Task: estimate the DFT (r2SCAN) result for Tb₄ZnSi₃ [Pmm2] (remark: 4f moments left out; the magnetic order is undecided).
Answer: largest atomic moment 0.13 μB, magnetisation 0.07 T and size of the spin polarisation at Fermi level 24 %

Task: estimate the r²SCAN+U result for La₂NiRhO₆ [P2₁/c].
Answer: largest atomic moment 1.65 μB, magnetisation 0.00 T and lead of parallel spins over the best other order -3 meV per magnetic atom

Task: estimate the r²SCAN+U result for CaLaFeWO₆ [P1].
Answer: largest atomic moment 3.42 μB, magnetisation 0.00 T and lead of parallel spins over the best other order -30 meV per magnetic atom

Q: What does DFT (r2SCAN) give for FeAl₂B₂ [P4/mbm]?
A: The largest atomic moment is 0.75 μB, the magnetisation is 0.00 T, the size of the spin polarisation at Fermi level is 0.00 % and the lead of parallel spins over the best other order is -4 meV per magnetic atom.

Task: estimate the DFT (r2SCAN) result for NpNbO4 [C2/c].
Answer: largest atomic moment 3.38 μB, magnetisation 0.00 T and lead of parallel spins over the best other order -5 meV per magnetic atom